DFT results

1. hexagonal LaAg$_3$Al$_2$ [P6/mmm], r²SCAN geometry: HSE06 average Fermi velocity 6.71 ×10⁵ m/s
2. rutile tantalum dioxide, r²SCAN geometry: LAK (remark: the lattice has imaginary phonons at 295 K in one or more functionals) average Fermi velocity 6.31 ×10⁵ m/s
3. monoclinic Nb$_2$Se [C2/m], r2SCAN-optimized geometry with lattice parameters b < c < a: r2SCAN average Fermi velocity 3.11 ×10⁵ m/s
4. ScRu2 [P63/mmc], r2SCAN structure: r2SCAN average Fermi velocity 3.44 ×10⁵ m/s
5. cubic IrSn$_2$ [Fm-3m], r²SCAN geometry: PBEsol average Fermi velocity 8.20 ×10⁵ m/s
6. hexagonal cesium [P6$_3$/mmc], r²SCAN geometry: r2SCAN average Fermi velocity 6.28 ×10⁵ m/s
7. orthorhombic Y$_2$Al [Pnma], r²SCAN meta-GGA geometry, axes labelled c, a, b from longest to shortest: PBEsol average Fermi velocity 2.58 ×10⁵ m/s
8. A15 Ta$_3$Sn, r²SCAN geometry: r²SCAN + SOC average Fermi velocity 3.04 ×10⁵ m/s
9. Pt3Tl2 [P63/mmc], r2SCAN structure: r²SCAN + SOC average Fermi velocity 4.28 ×10⁵ m/s
10. tetragonal LiGe [I4$_1$/a], r²SCAN geometry: r2SCAN (remark: its Fermi surface is small, so slight doping could change this greatly) average Fermi velocity 4.25 ×10⁵ m/s
11. TaBe3 [R-3m], r2SCAN structure: r²SCAN + SOC average Fermi velocity 4.65 ×10⁵ m/s
12. BaMg4Ge3 [P4/mmm], r2SCAN structure: r²SCAN + SOC (remark: its Fermi surface is small, so slight doping could change this greatly) average Fermi velocity 3.99 ×10⁵ m/s
13. Mo3Pt2N [P4132], r2SCAN structure: HSE06 average Fermi velocity 2.93 ×10⁵ m/s
14. tetragonal Pd$_5$SnP [P4/mmm], r²SCAN geometry: PBEsol average Fermi velocity 5.91 ×10⁵ m/s
15. orthorhombic HfPdSi [Pnma], r²SCAN meta-GGA geometry, axes labelled c, a, b from longest to shortest: PBEsol (remark: its Fermi surface is small, so slight doping could change this greatly) average Fermi velocity 3.60 ×10⁵ m/s
16. orthorhombic LuNiB$_4$ [Pbam], after r2SCAN structural relaxation, unit cell with c < a < b: r²SCAN + SOC average Fermi velocity 3.96 ×10⁵ m/s
17. tetragonal HfCo$_2$Si$_2$ [I4/mmm], r²SCAN geometry: r²SCAN + SOC average Fermi velocity 5.23 ×10⁵ m/s
18. monoclinic Rb$_3$Cu$_8$Se$_6$ [C2/m], r2SCAN-optimized geometry with lattice parameters b < c < a: PBEsol average Fermi velocity 2.60 ×10⁵ m/s
19. hexagonal SnNbS$_2$ [P6$_3$/mmc], r²SCAN geometry: PBEsol average Fermi velocity 8.71 ×10⁵ m/s
20. rhombohedral Au$_5$Sn [R32], r²SCAN geometry: PBEsol average Fermi velocity 10.0 ×10⁵ m/s
21. ZrAs [Fm-3m], r2SCAN structure: PBEsol (remark: the lattice has imaginary phonons at 295 K in one or more functionals) average Fermi velocity 7.45 ×10⁵ m/s
22. orthorhombic BaPb [Cmcm], after r2SCAN structural relaxation, unit cell with c < a < b: r²SCAN + SOC average Fermi velocity 4.91 ×10⁵ m/s
23. niobium trisulfide-HP, r²SCAN meta-GGA geometry, axes labelled c, a, b from longest to shortest: r2SCAN (remark: without dispersion, so weakly bound layers or chains may lie too far apart) average Fermi velocity 4.83 ×10⁵ m/s
24. rubidium-intercalated graphite (RbC$_8$), r2SCAN-relaxed structure, a < b < c: r2SCAN average Fermi velocity 7.10 ×10⁵ m/s
25. orthorhombic YPdGa$_2$ [Cmcm], r2SCAN-optimized geometry with lattice parameters a < c < b: r2SCAN average Fermi velocity 6.31 ×10⁵ m/s
26. hexagonal Sc$_5$Si$_3$ [P6$_3$/mcm], r²SCAN geometry: LAK average Fermi velocity 2.27 ×10⁵ m/s
27. IrPdB [Fdd2], r2SCAN structure, axes c < a < b: HSE06 average Fermi velocity 4.66 ×10⁵ m/s
28. orthorhombic Ru$_3$Al$_2$B$_2$ [Cmmm], after r2SCAN structural relaxation, unit cell with c < a < b: r2SCAN average Fermi velocity 4.81 ×10⁵ m/s
29. orthorhombic Pd$_5$In$_3$ [Pbam], after r2SCAN structural relaxation, unit cell with c < a < b: HSE06 average Fermi velocity 6.74 ×10⁵ m/s
30. T′-La2PdO4 [I4/mmm], r2SCAN structure: r²SCAN + SOC (remark: it has a gap, or nearly one, in some functional, so may be no metal) average Fermi velocity 4.19 ×10⁵ m/s
31. Li3Ga2 [R-3m], r2SCAN structure: HSE06 average Fermi velocity 11.3 ×10⁵ m/s
32. tetragonal Zr$_5$Te$_4$ [I4/m], r²SCAN geometry: PBEsol average Fermi velocity 2.94 ×10⁵ m/s